Simulation summary

Formula & Symmetry & System & Method & Remark & Result & experiment \\
\hline
PbCuPF & P4/mmm & - & WC & - & Debye temperature (elastic) 262.8 K & - \\
anatase HfO2 & I41/amd & ε_biax = -1% in the (001) plane & LDA & - & calculated direct gap E_g,dir 4.809 eV & unstrained HfO2 (phase not stated): smallest direct gap 5.9 eV \\
NaAg2PS4 & I-42m & - & PET-OMat-S (machine-learned potential) & without LO-TO splitting & highest-frequency Γ mode without LO–TO splitting 490 1/cm & - \\
Y3InN4 & R-3m & - & SevenNet-0 (machine-learned potential) & - & polycrystalline shear modulus in the Voigt-Reuss-Hill approximation 60.65 GPa; polycrystalline Young's modulus (Hill) 159.0 GPa; elastic constant C11 239.9 GPa; elastic constant C12 104.0 GPa; elastic constant C13 82.40 GPa; elastic constant C33 243.2 GPa & - \\
cubic ZnSe & - & ε_biax = +1% in the (111) plane & PBEsol+D3(BJ) & - & strain energy per atom 1.579 meV/atom; mean in-plane normal stress in the tension-positive convention 1.143 GPa & - \\
MnFeCoNi5 & Pmm2 & - & PBEsol & - & D(E) averaged from about 0.2 eV below to about 0.2 eV above E_F 0.822 states/eV per atom; spin polarization near the Fermi level -15.63 %; maximum site-projected spin moment 3.084 μ_B & - \\
Ca2Fe7AsP3 & Pmn21 & - & PBE & - & a 3.758 Å; length of lattice vector b 9.452 Å; cell parameter along the c axis 10.55 Å & - \\
InGa3Se4 & P3m1 & - & PET-MAD-S 1.6+D3(BJ) (machine-learned potential) & without LO-TO splitting & highest-frequency Γ mode without LO–TO splitting 298 1/cm & - \\
PtRuNi2Si4 & Pm & - & r2SCAN & doubtful: it includes the strain energy of another functional's geometry & E_form -0.6 eV atom⁻¹ & - \\
Sr2OCl2 & Cmmm & cell parameters taken from Ba2OCl2 & r2SCAN & - & nearest-neighbor distance averaged over all atoms 2.819 Å; mean bond length between the Sr site and its 2 nearest neighbours 2.493 Å & - \\
IrPt2NiSi2 & R-3m & - & PBE & doubtful: it includes the strain energy of another functional's geometry & E_form -0.1 eV atom⁻¹ & - \\
BaCaMg4P4 & P2/m & - & PBEsol & - & calculated band gap E_g 1.1 eV & - \\